compound; case; functional; remark; result
SiOCH, modeled as methylated amorphous SiO₂ with 2.8 Si-CH₃ and 1.4 OH per nm²; reaction O-H* + EtI → O-C2H5* + HI (EtI = iodoethane), cell footprint 1.45 nm²; optB88-vdW//r2SCAN+rVV10; "r2SCAN+rVV10 missed its lab check on barriers; one patch of a glass that a learned potential made; the slab may have a lower form"; "activation barrier from the adsorbed state 2.06 eV; E_TS − E(separated reactants) 1.33 eV"
a-Si₃N₄ with 4.3 F/nm² and 4.3 NH/nm²; reaction F* + HfCl4 → Cl* + HfFCl3, cell footprint 1.16 nm²; ωB97M-V//r2SCAN+rVV10; "r2SCAN+rVV10 missed its lab check on barriers; its edge-sharing tetrahedra may be unusually reactive; one patch of a glass that a learned potential made; the slab has a lower form"; "activation barrier from the adsorbed state 1.08 eV; E_TS − E(separated reactants) -0.01 eV"
(2×1) phase of H-covered Si(001); "reaction GeH4(g) + H* → GeH3* + H2(g) (exchange with a surface group; the molecule's Ge atom gives one of its own H atoms to the leaving group, and takes the surface's) at a surface Ge atom next to Ge, cell cross-section 2.36 nm² parallel to the surface"; ωB97M-V//r2SCAN+rVV10; "not checked against measurements; a lower path may exist"; "activation energy from the adsorbed state 2.26 eV; saddle-point energy relative to the separated reactants 2.00 eV; reverse barrier from the adsorbed products 2.43 eV; ΔE‡_overall, largest rise from any state to a subsequent one, desorption step included 2.26 eV"
Si(100)-(2×1), with one F on each dimer atom; etch step (*Si)2(*SiF)Si• + CH3F(g) → (*Si)2(*SiF)SiF + CH3(g) (the dangling bond taking F from CH3F), 1.18 nm² cell; rev-vdW-DF2//r2SCAN+rVV10; "r2SCAN+rVV10 missed its lab check on barriers; a higher saddle may lie on the way; a lower path may exist; a structure isn't fully relaxed; its electronic state is in doubt; semilocal DFT tends to lower or remove radicals' barriers"; "activation energy from the adsorbed state 0.50 eV; transition-state energy vs. reactants at infinite separation 0.10 eV; reverse barrier from the adsorbed products 0.93 eV; max_(i<j) (E_j − E_i) along the reaction path, including desorption 0.50 eV"